First-principles data

1. Ge5SSe3Te (space group R3m): v2-sregTM (remark: doubtful: the gap is so narrow that the bands may be inverted) mean electron mass 0.26 electron masses
2. Ba2AsTaO6 (space group Fm-3m): r2SCAN mean electron mass 0.69 electron masses
3. Rb2Na2TiTe4 (space group C222): r2SCAN (remark: doubtful) mean electron mass 3.93 electron masses
4. ZnCdMgSe3 (space group Cm): PBEsol mean electron mass 0.12 electron masses
5. Ca4AsBiO (space group I4mm): PBEsol mean electron mass 0.23 electron masses
6. InGa3Te2S2 (space group P3m1): r2SCAN mean electron mass 0.18 electron masses
7. ordered RbIn2I0.5Cl0.5Br2 (space group Cmmm): HSE06 mean electron mass 0.40 electron masses
8. InAlSi2O7 (space group C2): SCAN mean electron mass 0.45 electron masses
9. InTlNa2Cl4 (space group P2/m): PBEsol (remark: doubtful) mean electron mass 0.61 electron masses
10. IrZrSb (space group F-43m): PBEsol mean electron mass 0.40 electron masses
11. Cd2Cu2Ba2S5 (space group C2/m): PBEsol mean electron mass 0.24 electron masses
12. Pb3HgTe4 (space group R3m): LDA (remark: doubtful) mean electron mass 0.49 electron masses